| crystal | method | energy per unit interface area [J/m^2] |
|---|---|---|
| Ta$_{2}$Ni/BP (001) Schottky contact | r2SCAN meta-GGA | 1.18 |
| HfN/ZnO (000$\bar{1}$) Schottky contact | r2SCAN meta-GGA | -2.48 |
| ZrGe2 on c-BN(001) | r2SCAN meta-GGA | 2.69 |
| ZrPt3 on GaAs(001) | r2SCAN meta-GGA | 0.60 |
| Rh$_{3}$Se$_{8}$/AlAs (001) Schottky contact | r2SCAN meta-GGA | -0.14 |
| Gd$_{5}$Si$_{3}$/Si (111) Schottky contact, with interfacial Mg | r2SCAN meta-GGA | 0.00 |
| ScNiSi/GaN (0001) Schottky contact | r2SCAN meta-GGA | 0.90 |
| TaB2 on ZnO(10-10) | r2SCAN meta-GGA | 0.17 |
| HfSi/Si (111) Schottky contact, with interfacial Ga | r2SCAN meta-GGA | 0.87 |
| Ba on InP(110) | r2SCAN meta-GGA | -2.27 |
| PdGa$_{5}$/ZnSe (001) Schottky contact | r2SCAN meta-GGA | 0.49 |
| Yb3Ge5 on 4H-SiC(0001) | r2SCAN meta-GGA | 2.01 |
| VB/Ge (111) Schottky contact | r2SCAN meta-GGA | 2.18 |
| HfH$_{2}$/c-BN (110) Schottky contact | r2SCAN meta-GGA | 2.96 |
| Lu/ZnSe (001) Schottky contact | r2SCAN meta-GGA | -2.99 |
| Al on CdTe(110) | r2SCAN meta-GGA | 0.81 |
| PdAs2 on 4H-SiC(000-1) | r2SCAN meta-GGA | 1.60 |
| V$_{2}$C/β-Ga$_{2}$O$_{3}$ ($\bar{2}$01) Schottky contact | r2SCAN meta-GGA | 0.41 |
| YSb on AlGaSb2(001) | r2SCAN meta-GGA | 0.51 |
| RhBi/F-terminated diamond (110) Schottky contact | r2SCAN meta-GGA | -4.23 |
| Rh$_{2}$Si/Si (100) Schottky contact, with interfacial Zn | r2SCAN meta-GGA | 0.33 |
| HfRh$_{3}$/GaN (10$\bar{1}$0) Schottky contact | r2SCAN meta-GGA | 1.45 |
| PtAl2 on Si(110) | r2SCAN meta-GGA | 0.94 |
| Mg/BeTe (110) Schottky contact | r2SCAN meta-GGA | -0.20 |